1. orthorhombic LuCuPbSe3 (Cmcm), Hf atom occupying a Lu lattice site (Hf_Lu), 1 in 6: r2SCAN length of lattice vector a 3.989 angstrom, lattice parameter b 13.55 angstrom, c-axis lattice parameter 10.35 angstrom, average nearest-neighbor distance at the 6-coordinate dopant site 2.719 angstrom, ΔV/V (per-atom volumes) -0.954 %
2. cubic TaTcIrAl (F-43m), Nb atom occupying a Ta lattice site (Nb_Ta), 25% Nb: r2SCAN length of lattice vector a 6.199 angstrom, average nearest-neighbor distance at the 8-coordinate dopant site 2.687 angstrom, ΔV/V (per-atom volumes) 0.079 %
3. monoclinic CoCuF6 (C2/m): r2SCAN+rVV10 length of lattice vector a 4.771 angstrom, lattice parameter b 8.213 angstrom, c-axis lattice parameter 4.770 angstrom
4. Sn3P4 (R-3m): r2SCAN length of lattice vector a 4.100 angstrom, c-axis lattice parameter 35.08 angstrom, calculated density 4.683 g/cc, mean nearest-neighbour (NN) spacing 2.375 angstrom, separation of the closest pair of atoms 2.153 angstrom
5. In4GaAl2N7 (Cm): r2SCAN length of lattice vector a 14.67 angstrom, lattice parameter b 3.334 angstrom, c-axis lattice parameter 8.248 angstrom
6. orthorhombic ZrIrGa2 (Cmcm): r2SCAN length of lattice vector a 4.230 angstrom, lattice parameter b 9.725 angstrom, c-axis lattice parameter 6.462 angstrom
7. tetragonal WRu3 (I4/mmm): r2SCAN length of lattice vector a 3.830 angstrom, c-axis lattice parameter 15.37 angstrom, calculated density 14.35 g/cc, mean nearest-neighbour (NN) spacing 2.698 angstrom, separation of the closest pair of atoms 2.698 angstrom
8. trigonal CdHgZnSe3 (P3m1), Li atom occupying a Zn lattice site (Li_Zn) (site 1 of 2), 1 in 6: r2SCAN length of lattice vector a 4.237 angstrom, c-axis lattice parameter 20.85 angstrom, average nearest-neighbor distance at the 4-coordinate dopant site 2.601 angstrom, ΔV/V (per-atom volumes) -0.169 %